1. Pt2Si [I4/mmm], 0.2 at.% excess Pt: PBEsol + transition-state theory with r2SCAN vibrations (remark: the same calculation in r2SCAN missed its lab check on diffusion in compounds; a lower path may exist) Arrhenius activation energy of the c-axis mass-transport diffusion coefficient of Pt (not the tracer coefficient) at 300 °C 2.88 eV, log10 D_Pt (cm²/s) at 100 °C, ∥ c, net transport, not tracer -37.5, log10 D_Pt (cm²/s) at 300 °C, ∥ c, net transport, not tracer -23.9, log10 D_Pt (cm²/s) at 400 °C, ∥ c, net transport, not tracer -20.2